First-principles data

Formula & Symmetry & System & Functional & Remark & Result \\
\hline
Zr$_2$TiSSe$_5$ & Cm & pressure: 2 GPa & rVV10 & without LO-TO splitting & top optical phonon 306 cm⁻¹ \\
monoclinic RbK₂TlBr₄ & P2/m, no. 10 & (001) plane strained biaxially by +3.6% & HSE06 & - & calculated smallest direct gap 4.670 eV \\
GeSi$_2$ & P3m1 & - & LDA & - & volume 21 Å³ per atom \\
Mg$_2$SrWO$_6$ & C2/m & - & r2SCAN & - & mean electron mass 1.04 electron masses \\